SiO2 on Si(001), Si dangling bond (backed by three Si, a model of the Pb1 centre) with N in place of the Si near the interface, 0.7 Å into the Si from interface 2 by TASK (remark: one site in one model; one charge is only metastable; the same calculation in HSE06 missed its lab check) -> 0/-2 CTL with respect to the VBM of Si 1.47 eV